monoclinic CaAsP$_2$ (space group C2/m) by r²SCAN => ρ$_{calc}$ 3.441 g/cm^3, mean nearest-neighbour distance 2.422 angstrom, lattice parameter a 8.813 angstrom, unit-cell edge length b 7.380 angstrom, c-axis lattice parameter 5.695 angstrom, β (conventional cell) 112.7 degrees
monoclinic indium aluminum gallium nitride In$_2$AlGa$_3$N$_6$ (space group Cm) by PBE0@PBE => theoretical VBM–CBM gap 2.58 eV